Computed values

Calculations on an O atom (bonded to 4 Zn; 3.71 Å from the defect) at an O vacancy holding two H (charge +2; as one H on metal and a hydroxyl; the missing O was bonded to 1 In and 3 Zn; nearest metals Zn at 1.9 Å, In at 1.9 Å, Zn at 2.0 Å, Zn at 3.1 Å and Zn at 3.2 Å) in InGaZnO<sub>4</sub> in a low-density amorphous state at 4.75 g/cm³ with r2SCAN (remark: not checked against measurements; a learned potential made the glass; without the cell's charged background, about 0.2 eV higher per unit of positive charge; with the core hole its sign may differ) yield an initial-state O 1s core-level shift (CLS) from the mean O binding energy in the defect-free film of 0.33 eV and an O 1s binding energy shift in the initial-state approximation, relative to the same atom without the defect of 0.31 eV.